Calculated properties

When Nb4AuSnB2 (P-6m2) is calculated with r2SCAN, the lightness (L*) is 74, the a* (CIELAB colour) is 1, the yellowness (b*) is -2 and the CIELAB chroma is 3.

We ran r2SCAN on Cu4GaGe3La2 (P-4m2, #115) and found that its lightness (L*) is 75, its a* (CIELAB colour) is 1, its yellowness (b*) is 2 and its CIELAB chroma is 2.

We ran r2SCAN on Ga6PdRh5 (Immm, #71) and found that its lightness (L*) is 72, its a* (CIELAB colour) is -1, its yellowness (b*) is -1 and its CIELAB chroma is 1.

We ran r2SCAN on Pd7Si2Sr3 (R-3m, #166) and found that its lightness (L*) is 79, its a* (CIELAB colour) is 0.00, its yellowness (b*) is 9 and its CIELAB chroma is 9.

We ran r2SCAN on Al3Zr2 (P4/m, #83) and found that its lightness (L*) is 76, its a* (CIELAB colour) is 1, its yellowness (b*) is 3 and its CIELAB chroma is 3.

We ran r2SCAN on Co6Ge6Hf (P6/mmm, #191) and found that its lightness (L*) is 74, its a* (CIELAB colour) is -1, its yellowness (b*) is 0.00 and its CIELAB chroma is 1.

We ran r2SCAN on MgNi3Sc2 (P4/mmm, #123) and found that its lightness (L*) is 70, its a* (CIELAB colour) is 6, its yellowness (b*) is 2 and its CIELAB chroma is 6.

We ran r2SCAN on Mg5Pt (P-62m) and found that its lightness (L*) is 88, its a* (CIELAB colour) is -3, its yellowness (b*) is 0.00 and its CIELAB chroma is 3.

We ran r2SCAN on Au3MnPd4 (I4/mmm, #139) and found that its lightness (L*) is 81, its a* (CIELAB colour) is 1, its yellowness (b*) is 1 and its CIELAB chroma is 1.

When Er2Rh3Si (R-3m, #166) is calculated with r2SCAN, the lightness (L*) is 80, the a* (CIELAB colour) is 1, the yellowness (b*) is 2 and the CIELAB chroma is 2.

When MgNi3Sn3 (R-3, #148) is calculated with r2SCAN, the lightness (L*) is 79, the a* (CIELAB colour) is -5, the yellowness (b*) is 9 and the CIELAB chroma is 10.

We ran r2SCAN on Ir6La12Sn (Im-3, #204) and found that its lightness (L*) is 77, its a* (CIELAB colour) is 1, its yellowness (b*) is 3 and its CIELAB chroma is 4.